DFT results

crystal; symmetry; functional; remark; E_f [eV atom⁻¹]
Ta3Zr3CN2; P3m1; PET-OMAD-S (machine-learned potential); -; -1.00
Sr₂ScAgF₈; No. 139; PET-MAD-S 1.6+D3(BJ) (machine-learned potential); -; -3.75
Sr₂CdO₂Br₂; No. 12; r²SCAN; -; -2.35
Ag2AlBO4; I-4; WC; -; -1.74
LaIrIn3; I4mm; GGA-PBEsol; -; -0.39
dolomite-type SrMgC₂O₆; -; PBEsol+D3(BJ); doubtful: it includes the strain energy of another functional's geometry; -2.27
Fr₂PIBr₄; No. 107; PET-MAD-S 1.6 (machine-learned potential); -; -1.26
MgZn₂P₂; No. 164; RPA@r²SCAN; -; -0.50
Na₂ZnPbSeS₃; No. 8; r²SCAN; -; -0.81
PbCd₃Se₂Te₂; No. 38; r²SCAN; -; -0.58
RbB₃S₅; No. 1; MACE-MPA-0 (machine-learned potential); -; -0.64
Ti3Rh2Pt; P4/mmm; SOGGA11; -; -0.82